DFT results

## Mo_6 adsorbed on F-covered α-cristobalite SiO₂(101) (4.9 F/nm²), lowest form found, unreacted with the surface
HSE06+D3(BJ)//r²SCAN+rVV10 results
remark: the same calculation in r2SCAN+rVV10 missed its lab check; rests on an intact structure that is metastable against reacting with the surface
−E_form per atom of the adsorbed cluster, relative to isolated adatoms (positive = stable): 2.43 eV
cohesive energy per atom of the adsorbed cluster, including its bonding to the surface, vs. free atoms (positive = bound): 2.76 eV
fragmentation energy into adsorbed clusters of 4 and 2 atoms: 4.63 eV

## fluorinated α-Al2O3(0001), with 15.3 F per nm², reaction Al* + 3 F* + 2 H(Me2amd)(g) → Al vacancy + AlF(Me2amd)2(g) + 2 HF(g) (Me2amd = N,N'-dimethylacetamidinate) at a top Al atom (originally bonded to 3 O and 3 F), 1.37 nm² cell
rev-vdW-DF2//r²SCAN+rVV10 results
remark: r2SCAN+rVV10 missed its lab check on which materials etch
energy of the overall reaction per atom removed: 4.25 eV

## Ir(MeCp)(cod) adsorbed on Ir(211), cod: 1,5-cyclooctadiene
rev-vdW-DF2 results
remark: this method missed its lab check on binding energies
harmonic Gibbs free energy of adsorption at 10 Pa and 200 °C: -2.88 eV
harmonic Gibbs free energy of adsorption at 10 Pa and 300 °C: -2.55 eV
harmonic Gibbs free energy of adsorption at 10 Pa and 400 °C: -2.23 eV

## B1-phase AlN with Zn occupying 25% and Zr occupying 25% of cation sites, stress-free, one quasi-random Al24Zn12Zr12N48 cell
HSE06 on r²SCAN+rVV10 geometries results
remark: this method missed its lab check
calculated E_gap (counting any defect levels): 2.4 eV

## MoF3 adsorbed on Si-terminated hexagonal MoSi2(10-11)
r²SCAN+rVV10//rev-vdW-DF2 results
remark: the same calculation in rev-vdW-DF2 missed its lab check; the surface itself rearranges; a bond is so stretched that an adsorbate may be little more than its pieces; some starts fell apart, so it may be short-lived
adsorption energy E_ads (negative = bound): -3.80 eV
formation energy E_f with respect to solid molybdenum and gaseous HF and H₂: -2.66 eV

## InGaZnO4 in P2/m, Li on Zn's site next to a vacancy of O, Ga and Zn ordered in rows, charge 0, spin 1/2, on the O site with 3 In and 1 Zn at a mean 2.12 Å, about Cs symmetry, nucleus: In with 5 O at 2.13 to 2.19 Å, with the most spin
DD-PBE0 on HSE06 geometries results
remark: this charge is never the stable one
e²Qq/h of ¹¹⁵In: 170 MHz
Voronoi spin population of the atom: 0.172 electrons

## Ir(Me-amd) adsorbed on Al/Ir-terminated IrAl(110), Me-amd: N,N'-dimethylacetamidinate
optB88-vdW//rev-vdW-DF2 results
remark: the same calculation in rev-vdW-DF2 missed its lab check
formation energy ΔEf with respect to solid iridium and gaseous CH₄, NH₃ and H₂: 4.38 eV

## Ba₃Ti₂O₇ member of the Ruddlesden-Popper homologous series, (001) film at -2% biaxial strain, space group I4/mmm
DFT (PBEsol) results
remark: not checked against measurements
lowest zone-centre optical mode frequency (24-atom cell, LO–TO splitting neglected): 76 cm^-1
ω_max(Γ) (optical modes, 24-atom cell, no LO-TO splitting): 770 cm^-1

## diamond cubic Si in Fd3̄m, cubic, substitutional Mg, charge 0, spin 1, about C3v symmetry, nucleus: Si with 4 Si at 2.35 to 2.36 Å, 5.81 Å from the atom with the most spin, mean of 6 alike
PBEsol on HSE06 geometries results
Voronoi spin population of the atom: 0.016 electrons

## gaseous ReH4, name: rhenium tetrahydride
r²SCAN-D4//ωB97X-D3(BJ) results
E_elec(S = 3/2) − E_elec(S = 1/2): 0.12 eV

## gas-phase ion-pair formation e⁻ + Ti(NMe2)4 → Ti(NMe2)3⁺ + NMe2⁻ + e⁻
ωB97M-V//ωB97X-D3(BJ) results
remark: not checked against measurements
minimum energy thermochemically required for the reaction at 0 K: 8.54 eV

## neutral Si–Ge bond hydrolysis in SiH(SiH₃)₂–GeH₃ (SiGe cluster model) in water, 3 further explicit waters, in pure water, an alternative to the lowest path found, associative path
ωB97M-V/C-PCM//B3LYP-D4 results
remark: this method missed its lab check; ωB97M-V's barriers for Ge and SiGe are far above those from measured etch rates
ΔG‡ at 25 °C (maximum rise in G from the reactants or any prior minimum): 145.9 kJ mol⁻¹

## Mo(NH₂)(HI) adsorbed on the Mo/N-terminated (001) surface of β-Mo₂N
rev-vdW-DF2 results
N–H bond length in the adsorbate: 1.03 angstrom

## amorphous In-Ga-Zn oxide (In:Ga:Zn = 1:4:1), Ga atom (neighbours O at 1.83, 1.86, 1.86 and 1.89 Å; nearest metal Ga at 2.82 Å; 2.0 Å from the defect) at an O vacancy (charge +1; the missing O was bonded to 1 In and 2 Ga; nearest metals Ga at 1.8 Å, Ga at 2.0 Å, In at 3.1 Å, Ga at 3.2 Å and Zn at 3.3 Å)
LAK on r²SCAN geometries results
remark: a learned potential made the glass; this form is never the stable one in HSE06
local s spin magnetization inside the PAW sphere: 0.004 electrons
np↑ − np↓ within the atomic PAW sphere: 0.009 electrons
d contribution to the atomic spin moment inside the PAW sphere: 0.009 electrons

## the reaction cyclo[CH(O)CHCHCHCH]* → CHCHCHCHCHO* on Mo(110)
harmonic transition-state theory on optB88-vdW//rev-vdW-DF2 results
remark: the same calculation in rev-vdW-DF2 missed its lab check on barriers
log10(kf/s⁻¹) at 200 °C: 6.2
log10(kf/s⁻¹) at 300 °C: 7.4
log10(kf/s⁻¹) at 400 °C: 8.3
base-10 logarithm of the reverse reaction rate constant in s⁻¹ at 300 °C: 3.3

## hexagonal La₂O₃, La-site Mn, net spin 3 μB at charge +1 and 4 μB at charge 0, in a metastable form at charge 0
HISS results
remark: one charge is never the lowest (negative U); the host also self-traps holes; from an extrapolated curve; such barriers missed their lab check, and real ones can be far lower
classical hole capture barrier at charge 0 from the configuration coordinate diagram: 0.02 eV

## amorphous In-Ga-Zn oxide (In:Ga:Zn = 5:1:3), O atom (neighbours In at 2.10 Å (which has 6 O), In at 2.11 Å (6 O), Zn at 2.20 Å (4 O), Zn at 2.22 Å (4 O); 2.58 Å from the defect) at interstitial H (charge -1; as H on metal; nearest metals Zn at 1.7 Å, Zn at 1.8 Å, Zn at 1.9 Å, In at 3.3 Å and In at 3.3 Å)
r²SCAN ΔSCF results
remark: not checked against measurements; a learned potential made the glass; usually not the lowest form at this charge; without the cell's charged background, about 0.2 eV higher per unit of positive charge
O 1s binding energy relative to the average for oxygen in the defect-free film: -0.76 eV

## Ni2Si in Pnma, (001) surface, outer planes as cut: Ni/Ni/Si/Ni at depths of 0.0/0.9/1.2/1.9 Å, axes: 5.0 × 3.7 × 7.0 Å
optB88-vdW//rev-vdW-DF2 results
remark: not checked against measurements
WF: 4.6 eV
experiment: Ni2Si (Pnma): work function = 4.79 eV (polycrystal)

## wurtzite GaN in P6₃mc, hexagonal, F at an interstitial site, charge +1, atom: N with 1 F at 1.52 Å and 3 Ga at 1.96 to 2.00 Å, 1.5 Å from the defect
PBEsol ΔSCF on r²SCAN geometries results
remark: such values missed their lab check; less sure, as charge may have moved towards the hole
N 1s core-level shift relative to the perfect crystal: 2.27 eV

## bare (111) face of copper, reaction Hf(NMe2)4 → C8H23HfN4* + H* (by C-H scission; Hf(NMe2)4 = tetrakis(dimethylamido)hafnium) at a full inhibitor layer of ethanol (bound by EtOH → C2H5O* + ½ H2; 4.7 per nm²), less one molecule per cell,, 1.48 nm² cell, gas at 10 Pa
transition-state theory on rev-vdW-DF2//r²SCAN+rVV10 results
remark: not checked against measurements; assumes that the H is carried off; from a constrained structure, not a true saddle; the inhibitors move aside, over an unknown barrier; with estimated vibrations
base-10 logarithm of the per-site net rate in s⁻¹ at 150 °C, assuming no competing reactions: -13.0
base-10 logarithm of the per-site net rate in s⁻¹ at 250 °C, assuming no competing reactions: -11.5
base-10 logarithm of the per-site net rate in s⁻¹ at 350 °C, assuming no competing reactions: -10.5

## second transition state in the aqueous oxidation of the Si-Si bond of Si(SiH3)(NH2)(OH)-SiH3 (a cluster model of silicon with nitrogen) by peracetic acid, 3 further explicit waters, etchant at 1 mol/L, multistep oxidation; at this point: 2 Si-O bonds form, Si-Si breaks and O-O breaks
ωB97M-V/SMD//B3LYP-D4 results
Wiberg bond index of the Si–Si bond to the leaving group: 0.69
intrinsic atomic orbital partial charge on the central silicon atom: 1.12 e
net atomic charge of the leaving Si from IAO population analysis: 0.39 e
bond order (Wiberg) of the nascent Si–O bond: 0.06

## Si* on Ru(0001)
RPBE//rev-vdW-DF2 results
remark: the same calculation in rev-vdW-DF2 missed its lab check
ΔE_form (ref. SiH₄(g) and H₂(g)): -0.85 eV

## heavily phosphorus-doped Si₃Ge (P-4m2, doping concentration 2.5 × 10²⁰ cm⁻³, 0.694% of the Si sublattice), ordered alloy, periodic array of neutral dopants, site beside 4 Si, at the undoped r2SCAN lattice, site symmetry -42m, no spin-orbit coupling
LAK on r²SCAN geometries results
remark: not checked against measurements; another form is close in energy, and other methods may prefer it
no. of mobile electrons per dopant atom: 1

## gas-phase reaction Li(NEtMe) → LiH + MeN=CHMe
ωB97M-V//PBE0-D3(BJ) in PySCF results
remark: not checked against measurements; the saddle lies below the separated products
one-step enthalpic barrier at 298 K: 80.4 kJ mol⁻¹